DFT results

Q: What does transition-state theory on r2SCAN+rVV10 give for MoCl5 adsorbed on a full inhibitor layer of hexafluoroacetylacetone (enol) (bound by Hhfac + NH2* → C5HO2F6* + NH3; 1.7 per nm²) on amorphous Si3N4 with surface densities of 4.3 NH2 and 4.3 NH per nm² (1.16 nm² cell) (remark: not checked against measurements; one patch of a glass that a learned potential made; the slab has a lower form; with estimated vibrations)?
A: The Arrhenius E_a for molecular desorption at 400 °C is 0.51 eV, the log10(A_des / s⁻¹) for molecular desorption at 400 °C is 16.5, the log10(k_des/s⁻¹) for molecular desorption at 250 °C is 11.6 and the log10(k_des/s⁻¹) for molecular desorption at 400 °C is 12.7.

Task: estimate the PBEsol on r2SCAN geometries result for a single La impurity in OSG (SiCOH) with a CH3/Si ratio of 1 (charge +1, mean over cells) (remark: not checked against measurements; the glass is a bond-switching model; charge or spin leaves the guest in some cells; a saddle is unconfirmed; a lower path may be missing).
Answer: migration barrier over 10 Å from the lowest-energy site 3.36 eV